Computed values

Ag5Al2 [Immm] was studied in DFT (r2SCAN), where its interband ε_2 at 0.5 eV equals 58, its interband ε_2 at 0.75 eV equals 59, its interband ε_2 at 1 eV equals 45, its interband ε_2 at 1.25 eV equals 31, its interband ε_2 at 1.5 eV equals 25 and its interband ε_2 at 2 eV equals 17.

Within DFT (r2SCAN), Ca5InAl5 [P-6m2] is found to have a n(In 5s) per atom summed over filled states of 1.6, an occupied In 5s band centre relative to E_F of -5.02 eV, a n(In 5p) per atom summed over filled states of 3.4, an occupied In 5p band centre relative to E_F of -0.94 eV, a n(Al 3p) per atom summed over filled states of 2.7 and an occupied Al 3p band centre relative to E_F of -2.57 eV.

Ni7GeSi2 [I4/mmm] was studied in DFT (r2SCAN), where its optical dielectric constant (real part, 633 nm) equals -9.2 and its imaginary part of the dielectric function at 633 nm equals 18.

Within DFT (r2SCAN), Mg2IrCu [Fm-3m] is found to have a plasma frequency of 6.33 eV, a root mean square (RMS) electron velocity on the Fermi surface of 8.20 ×10⁵ m/s and a ρ·λ of 10.7 ×10⁻¹⁶ Ω m².

YPt6Sn [P4/mmm] was studied in DFT (r2SCAN), where its 4d-projected local density of states at the Fermi level per eV per yttrium atom equals 0.12, its 5d-projected local density of states at the Fermi level per eV per platinum atom equals 0.56, its 5s-projected local density of states at the Fermi level per eV per tin atom equals 0.052 and its 5p-projected local density of states at the Fermi level per eV per tin atom equals 0.17.

SrAlON [Pca21] was studied in DFT (r2SCAN), where its 11 component of the elastic stiffness tensor in Voigt notation equals 185 GPa, its 12 component of the elastic stiffness tensor in Voigt notation equals 77.7 GPa, its 13 component of the elastic stiffness tensor in Voigt notation equals 82.5 GPa, its 22 component of the elastic stiffness tensor in Voigt notation equals 168 GPa, its 23 component of the elastic stiffness tensor in Voigt notation equals 59.7 GPa and its 33 component of the elastic stiffness tensor in Voigt notation equals 261 GPa.

Sr2CaPd4In3 [P-4m2] was studied in DFT (r2SCAN), where its Bader partial charge averaged over Sr sites equals 1.42 e, its Bader partial charge averaged over Ca sites equals 1.30 e, its Bader partial charge averaged over Pd sites equals -1.08 e and its Bader partial charge averaged over In sites equals 0.06 e.

Within DFT (r2SCAN), Ir3Te2Se6 [R-3] is found to have a 5d-projected local density of states at the Fermi level per eV per iridium atom of 0.46, a 5s-projected local density of states at the Fermi level per eV per tellurium atom of 0.098, a 5p-projected local density of states at the Fermi level per eV per tellurium atom of 0.24 and a 4p-projected local density of states at the Fermi level per eV per selenium atom of 0.30.

La3Al4Si4 [Immm] was studied in DFT (r2SCAN), where its plasma frequency equals 3.44 eV, its root mean square (RMS) electron velocity on the Fermi surface equals 4.30 ×10⁵ m/s, its ρ·λ equals 19.9 ×10⁻¹⁶ Ω m², its smallest principal plasma frequency equals 3.35 eV, its largest principal plasma frequency equals 3.55 eV and its resistivity × MFP along the best axis equals 18.3 ×10⁻¹⁶ Ω m².

Sr2Pt4Ga3P [P-4m2] was studied in DFT (r2SCAN), where its unscreened intraband plasma energy equals 4.33 eV, its smallest eigenvalue of the unscreened plasma frequency tensor equals 2.61 eV, its first (lowest) plasmon energy equals 12.36 eV, its negative of the ratio of the real to the imaginary part of the permittivity at 633 nm equals 0.52, its solar absorptance of an opaque sample equals 38 % and its daylight transmittance of a 10 nm film equals 31 %.

Sr2GeI6 [R-3m] was studied in r2SCAN+rVV10, where its m_e* (∥ ab) equals 0.28 m_e.

Within r2SCAN+rVV10, YBi5 [Cmmm] is found to have a ρλ figure of merit along the worst transport axis of 23.4 ×10⁻¹⁶ Ω m².